Calculated properties

- bare Ru(0001) slab, reaction Ru(acac)2(CO)2 → Ru(acac)2(CO)* + CO* (Ru(acac)2(CO)2 = bis(acetylacetonato)dicarbonylruthenium) at a full inhibitor layer of (dimethylamino)trimethylsilane (bound by SiMe3(NMe2) → SiC5H14N* + ½ H2; 1.9 per nm²), less one molecule per cell,, surface cell area 1.57 nm²: rev-vdW-DF2//r2SCAN+rVV10 (remark: not checked against measurements; the inhibitors move aside, over an unknown barrier) reaction energy (from the separated reactants to the adsorbed products) -2.82 eV